## AuSn4InSb4 in P2, at 4.5 GPa
WC results
average volume per atom: 25.3 Å³/atom

## Ba3RuFe2S9 in P-3m1, #164
hybrid DFT (HSE06) results
remark: doubtful
average volume per atom: 22.0 Å³/atom

## Ti2HfMoC4 in C2/m, #12, +0.75% biaxial strain in the (001) plane
hybrid DFT (HSE06) results
average volume per atom: 10.7 Å³/atom

## Ag5Al4 in P63/mcm, #193
DFT (PBEsol) results
average volume per atom: 16.3 Å³/atom